DFT results

With HSE06 on r2SCAN+rVV10 geometries, we obtain for a T-phase (P42/nmc) Hf0.5Zr0.5O2 (001) film with 4 layers of metal ions and vacuum on both sides (indexing cell 3.6 × 3.6 × 5.2 Å, alternate-plane Hf/Zr order, substitution per face: 2 × (2 F for one O) per 26 Å²) (remark: not checked against measurements; the film left that phase as it relaxed, and what it became depends on the search) an excess energy per surface area (mean of both faces, relative to the crystal and free HF and H2O at 0 K) of -1.253 J/m², an energy relative to the bulk monoclinic (P21/c) phase and free HF and H2O at 0 K of -376.9 meV per cation, an energy change from the bare film (per O replaced by 2 F, taking up HF and giving off H2O, negative if favorable) of -2.028 eV and a magnitude of the difference between its faces' vacuum levels of 0.00 eV. With r2SCAN+rVV10, we obtain for a slab model of the orthorhombic Pca21 HfO2 (111) surface (free-standing, 5 cation layers) (c as the polar axis, uptake of 1 HF per surface in a 45 Å² cell) (remark: not checked against measurements; includes the effect of the field from its faces' net charge) an excess energy per surface area (mean of both faces, relative to the crystal and free HF at 0 K) of 0.939 J/m², an energy relative to the bulk monoclinic (P21/c) phase and free HF at 0 K of 308.0 meV per cation and an energy change from the bare film (per HF taken up, negative if favorable) of -2.311 eV.